Calculated properties

## trigonal Cd1 Mg1 O3 Zn1 [P3m1]
PBE results
lowest optical phonon frequency at Γ (imaginary shown as negative): 96.17 1/cm

## 2H-AlP, at 0.5 GPa
r2SCAN+D3(BJ) results
lowest optical phonon frequency at Γ (imaginary shown as negative): 109.2 1/cm
direction-averaged optical dielectric constant: 7.370
lab value: AlP (cubic, F-43m) at ambient pressure: electronic permittivity = 7.4

## tetragonal Ge9 Si1 [I-4m2], +1.2% shear strain between [001] and [100]
GFN1-xTB (tight binding) results
lowest optical phonon frequency at Γ (imaginary shown as negative): 50.07 1/cm

## tetragonal Al1 C2 Sc1 Zn1 [P-4m2]
MACE-MPA-0 (machine-learned potential) results
lowest optical phonon frequency at Γ (imaginary shown as negative): 71.26 1/cm

## CoCu2Al [P4/mmm]
MACE-MPA-0 (machine-learned potential) results
lowest optical phonon frequency at Γ (imaginary shown as negative): 154.5 1/cm

## orthorhombic Na1 O8 Ta3 [Pmmn]
SevenNet-0+D3(BJ) (machine-learned potential) results
lowest optical phonon frequency at Γ (imaginary shown as negative): 52.53 1/cm

## B2 CoAl [Pm-3m], -1% biaxial strain in the (001) plane
LDA results
lowest optical phonon frequency at Γ (imaginary shown as negative): 352.8 1/cm

## atokite (Pd3Sn), +1% uniaxial strain along [111]
PBEsol results
lowest optical phonon frequency at Γ (imaginary shown as negative): 108.6 1/cm

## trigonal C1 Si3 [P3m1], +0.5% uniaxial strain along [0001]
Tersoff (force field) results
lowest optical phonon frequency at Γ (imaginary shown as negative): 201.9 1/cm

## tetragonal As1 Au1 Li2 Se4 [P-42m]
PBEsol results
lowest optical phonon frequency at Γ (imaginary shown as negative): 20.04 1/cm

## chalcopyrite CuBS2
PBEsol results
lowest optical phonon frequency at Γ (imaginary shown as negative): 100.0 1/cm
direction-averaged optical dielectric constant: 8.553
directionally averaged long-wavelength refractive index: 2.925

## orthorhombic Co1 Cu2 Pt2 Rh1 [Pmm2]
PET-OMat-S (machine-learned potential) results
lowest optical phonon frequency at Γ (imaginary shown as negative): 61.21 1/cm

## wurtzite SiGe [P63mc], +3% biaxial strain in the (0001) plane
LDA results
lowest optical phonon frequency at Γ (imaginary shown as negative): 66.09 1/cm

## B20 RuSi
PET-OMat-S (machine-learned potential) results
lowest optical phonon frequency at Γ (imaginary shown as negative): 132.1 1/cm

## hexagonal I5 Mg4 P1 [P-62m]
r2SCAN results
lowest optical phonon frequency at Γ (imaginary shown as negative): -133.3 1/cm

## trigonal Cd2 Se2 Te1 Zn1 [P3m1]
PET-OMAD-S (machine-learned potential) results
lowest optical phonon frequency at Γ (imaginary shown as negative): 29.44 1/cm